HSE06 run on diamond cubic Si (Fd-3m), interstitial N, charge 0, spin 1/2, about Cs symmetry, nucleus: Si with 4 Si at 2.29 to 2.36 Å, 2.29 Å from the atom with the most spin, mean of 2 alike finished: net unpaired spin inside the atomic Voronoi polyhedron = 0.028 electrons, s contribution to the site's PAW-sphere spin magnetisation = 0.001 electrons, Nd↑ − Nd↓ in the atom's PAW sphere = 0.005 electrons